Computed values

formula	symmetry	functional	calculated band gap [eV]
K2RbTlI4	P2/m	HSE	4.3
K2MgSiS4	I-42m	HSE	4.8